First-principles data

* Ce-doped rutile TiO2 (4 Ce replacing Ti in 8 formula units), one quasi-random cell, stress-free, space group P1, the ideal rutile cell's axes a ≤ b: LDA (remark: the same calculation in r2SCAN+rVV10 missed its lab check; the rutile cell is partly reconstructed; the cell is polar, so this may be a frozen ferroelectric's response; undoped rutile TiO2 comes out much too soft) soft-mode share of the c-axis lattice permittivity 0.18